First-principles data

According to DFT-PBEsol, La2BiAlO6 (lanthanum bismuth aluminum oxide) [C2/m] has a harmonic mean of the directional hole effective masses of 2.041 m_e.
According to DFT-r2SCAN, MgCd3ZnTe5 (magnesium cadmium zinc telluride) [Cm] (-2% equibiaxial strain in (001)) has a harmonic mean of the directional hole effective masses of 0.264 m_e, an elastic strain energy of 5.026 meV/atom and an average of the two in-plane principal stresses (tension taken as positive) of -1.153 GPa.
According to DFT-r2SCAN, Sn2CO6 [C222] (remark: doubtful) has a harmonic mean of the directional hole effective masses of 5.316 m_e.
At the LDA (VWN) level, BN [Fmm2] (-1.2% uniaxial strain along [100]) shows a harmonic mean of the directional hole effective masses of 0.895 m_e.
At the DFT-PBEsol level, BaCaHf2O6 (barium calcium hafnium oxide) [I-42m] shows a harmonic mean of the directional hole effective masses of 1.232 m_e.
As measured, unstrained SiC (3C, F-43m) has a hole mass of 0.45 m_e. At the GFN1-xTB (tight binding) level, zinc blende SiC (+1.5% equibiaxial strain in (001)) shows a harmonic mean of the directional hole effective masses of 0.835 m_e, an elastic strain energy of 5.431 meV/atom and an average of the two in-plane principal stresses (tension taken as positive) of 5.077 GPa.
According to PW91, InGa2AlO6 (indium gallium aluminum oxide) [R3] (+0.5% equibiaxial strain in (0001)) has a harmonic mean of the directional hole effective masses of 1.727 m_e.
According to DFT-r2SCAN, Sc3InN4 (scandium indium nitride) [P21/m] (uniaxially strained by +1.5% along [100]) has a harmonic mean of the directional hole effective masses of 0.644 m_e, an elastic strain energy of 2.614 meV/atom and a uniaxial stress (tension positive) of 4.985 GPa.
According to DFT-PBEsol, ScGaAl2N4 (scandium gallium aluminum nitride) [Cm] has a harmonic mean of the directional hole effective masses of 2.250 m_e, a polycrystalline shear modulus in the Voigt-Reuss-Hill approximation of 78.98 GPa, a Hill Young's modulus E_H of 206.5 GPa, an isotropic Poisson ratio (VRH) of 0.307 and a polycrystalline longitudinal elastic wave velocity v_l of 8.409 km/s.
According to DFT-PBE, PbSnHfTiO6 [F-43m] has a harmonic mean of the directional hole effective masses of 0.411 m_e.
According to DFT-PBE, Pb2HfTiO6 [Pmm2] (remark: doubtful) has a harmonic mean of the directional hole effective masses of 0.552 m_e.
According to DFT-r2SCAN, HgGa2S4 (mercury gallium sulfide) [Ama2] has a harmonic mean of the directional hole effective masses of 0.519 m_e and a relative energy vs. I-4 ordering of 57.01 meV/atom.
Experiment gives TiO2 (anatase, I41/amd) a hole mass of 0.8 m_e (298 K). At the rev-vdW-DF2 level, rutile TiO2 [P42/mnm] shows a harmonic mean of the directional hole effective masses of 2.802 m_e.
According to DFT-r2SCAN, SrAgSF [P4/nmm] (remark: doubtful) has a harmonic mean of the directional hole effective masses of 0.890 m_e.
According to r2SCAN+rVV10, polar orthorhombic ZrO2 (-3% equibiaxial strain in (001)) (remark: doubtful) has a harmonic mean of the directional hole effective masses of 1.545 m_e.
At the DFT-PBE level, TaSbO5 [Amm2] shows a harmonic mean of the directional hole effective masses of 2.050 m_e.